Computed values

crystal; system; method; result
gaseous W(CO)5(PMe3); name: pentacarbonyl(trimethylphosphine)tungsten; ωB97M-V//ωB97X-D3(BJ); E(cation, optimized) − E(cation, neutral geometry) -0.26 eV
gaseous ScCp2(SH); name: bis(cyclopentadienyl)(sulfanyl)scandium; ωB97M-V//ωB97X-D3(BJ); "E(cation, optimized) − E(cation, neutral geometry) -0.59 eV; ΔE_relax (anion, neutral geometry → anion geometry) -0.19 eV"
gaseous Zr(NMe2)3(O2CH); name: tris(dimethylamido)(formato)zirconium; ωB97M-V//ωB97X-D3(BJ); E(cation, optimized) − E(cation, neutral geometry) -0.87 eV
gaseous ZrH(iPr)3; name: hydridotriisopropylzirconium; ωB97M-V//ωB97X-D3(BJ); E(cation//rearranged cation) − E(cation//neutral) -0.91 eV